{"compound": "orthorhombic titania", "space_group": "Pnma", "system": "(001)-oriented surface, 4.5 Å film", "experiment": "TiO2 (rutile, P42/mnm): mean surface energy = 2.2 J/m² (calorimetry)", "method": "PBE", "remark": "doubtful: it includes the strain energy of another functional's geometry", "surface energy [J m⁻²]": 0.65}
{"compound": "monoclinic NbWSe₃Te", "space_group": "Pm", "system": "phosphorus incorporated on the selenium sublattice (P(Se)) (site 4 of 6), 16.7% P", "method": "LDA+SOC", "electronic density of states near the Fermi level (within about 0.4 eV) [states/eV per atom]": 0.438}
{"compound": "trigonal Hf₂Se₃Te", "space_group": "P3m1", "system": "neutral selenium vacancy (V(Se)) (site 3 of 3), 24-atom cell, from the pure elements", "method": "LDA", "remark": "doubtful: it includes the strain energy of another functional's geometry", "E_form [eV]": 4.24}
{"compound": "trigonal WMoS₃Se", "space_group": "P3m1", "system": "neutral molybdenum vacancy (V(Mo)), 24-atom cell", "method": "PBE+D3(BJ)", "average nearest-neighbor outward relaxation at the defect site [Å]": -0.001, "maximum host-atom displacement Δr_max [Å]": 0.037}
{"compound": "trigonal MgZn₂S₃", "space_group": "P3m1", "system": "tin incorporated on the zinc sublattice (Sn(Zn)) (site 1 of 2), under +1% of biaxial strain in the (0001) plane ({111} on the underlying cubic axes), 1 in 8", "method": "HSEsol", "theoretical largest spacing between adjacent energy levels near the Fermi level [eV]": 1.885, "theoretical energy of the lowest unoccupied state relative to the highest occupied state [eV]": 1.885}
{"compound": "triclinic TiVMo₂S₈", "space_group": "P1̄", "method": "PET-OMat-S (machine-learned potential)", "remark": "doubtful: it includes the strain energy of another functional's geometry", "mixing energy relative to VMoS₄ and TiMoS₄ in the C2/m structure [meV per atom]": 5.626}
{"compound": "rhombohedral Pd₄Te₅S₃", "space_group": "R3", "method": "PW91", "remark": "doubtful: it includes the strain energy of another functional's geometry", "formation energy [eV/atom]": -0.19}
{"compound": "tellurium-I", "system": "(0001)-oriented surface, 5.9 Å film", "method": "PET-OMat-S (machine-learned potential)", "surface energy [J m⁻²]": 0.18}
{"compound": "tetragonal AgGaSeS", "space_group": "P4̄", "method": "PBEsol", "lattice parameter along the a axis [Å]": 5.781, "c lattice constant [Å]": 10.79}
{"compound": "tetragonal tungsten digermanide", "space_group": "I4/mmm", "system": "(100)-oriented surface, 6.7 Å film", "method": "PBE", "mean nearest-neighbour distance [Å]": 2.646, "distance between the top and bottom atomic planes of the slab [Å]": 5.192, "minimum interatomic distance [Å]": 2.600}
{"compound": "orthorhombic germanium", "space_group": "Cmcm", "system": "(001)-oriented surface, 6.6 Å film, hydrogen-capped", "method": "HSE06@PBE", "remark": "doubtful: the k-points may have missed a band edge, or a crossing of bands", "theoretical E_gap [eV]": 1.18}
{"compound": "monoclinic In₂Al₂P₃Bi", "space_group": "Pm", "system": "germanium incorporated on the bismuth sublattice (Ge(Bi)), 1 in 4", "method": "TPSS", "remark": "doubtful", "cell spin magnetic moment [μ_B]": 0.259, "largest local magnetic moment (spin contribution) [μ_B]": 0.030}